First-principles data

- monoclinic Ba4Ta2S9 (P2/c): G0W0 with spin-orbit coupling theoretical electronic band gap 2.56 eV
- tetragonal KSm3Cu8Si6As2 (P4/mmm): r2SCAN formation enthalpy -0.55 eV/atom
- monoclinic HfWSe4Cl2 (C2): r²SCAN+rVV10 formation enthalpy -1.17 eV/atom
- KNa5Ba3O6 (P21/m): r²SCAN+rVV10 theoretical electronic band gap 3.15 eV
- cubic CsAg4I5 (P213): r²SCAN+rVV10 formation enthalpy -0.58 eV/atom
- TbY2Ni6B6C3 (I4/mmm): r2SCAN volume 10.8 A^3/atom
- rhombohedral strontium arsenate (R-3m): HSE06 theoretical lowest direct bandgap 6.21 eV
- rhombohedral Ti2CBr2 (R-3m): r²SCAN+rVV10 formation enthalpy -1.28 eV/atom
- CsLiZn12Al2 (P-3m1): r²SCAN+rVV10 calculated density 5.83 g/cm3, energy relative to competing phases 44 meV per atom, atomisation energy per atom 1.91 eV/atom, D(EF) 0.25 per eV per atom
- lanthanum orthoferrite (LaFeO3): r2SCAN theoretical electronic band gap 1.72 eV
- tetragonal CuTi8Sn7F48 (P4/m): r2SCAN formation enthalpy -3.13 eV/atom
- orthorhombic TaMoO4 (Cmmm): r²SCAN+U calculated density 7.87 g/cm3, energy relative to competing phases 30 meV per atom
- monoclinic Th(CO3)(OH)2 (P21): r²SCAN+rVV10 shear modulus μ 37 GPa, Young's modulus E 94 GPa
- CsNb3O8 (Cmcm): r2SCAN calculated density 4.55 g/cm3, energy relative to competing phases 4 meV per atom, atomisation energy per atom 6.41 eV/atom
- monoclinic Sr2La2Mg2TaSbO12 (P21), (11-1) facet: r2SCAN (remark: may be polar) specific surface energy 1.52 J/m²
- cubic titanium dioxide (Pm-3m), (100) facet: r2SCAN specific surface energy 0.77 J/m²; vs experimental value: TiO2 (rutile, P42/mnm): mean surface energy 2.2 J/m² (calorimetry)
- AlTi2Se4 (P21/m): r²SCAN+rVV10 formation enthalpy -1.19 eV/atom
- Dy2Si9B36C (Cm): r2SCAN volume 10.1 A^3/atom
- orthorhombic Sr5Bi2O2 (Ima2): r2SCAN theoretical electronic band gap 1.42 eV
- Mg7Be8GaS16 (P2): r²SCANh net spin moment 0.00 μB/atom
- rhombohedral GeSb(PO4)3 (R-3): r2SCAN incompressibility 79 GPa
- orthorhombic Sn4TeSe3 (Cmc21): r²SCAN+rVV10 net spin moment 0.00 μB/atom
- Ag2S (Cmcm), (130) surface: r2SCAN specific surface energy 0.38 J/m²
- monoclinic LaBiO4 (C2/c): HSE06 theoretical electronic band gap 2.46 eV